DFT results

## amorphous InGaZnO4 of low density (4.75 g/cm³), In atom (bonded to 4 O and 1 H; to 5 O without the defect; 2.14 Å from the defect) at an O vacancy holding one H (charge +1; as H on metal; the missing O was bonded to 3 In; nearest metals In at 1.9 Å, In at 2.1 Å, In at 2.1 Å, Zn at 3.2 Å and Zn at 3.4 Å)
r2SCAN meta-GGA results
remark: such values missed their lab check, which had only other elements; a learned potential made the glass
quadrupole coupling C_Q of ¹¹⁵In: 319 MHz
field-gradient asymmetry η: 0.09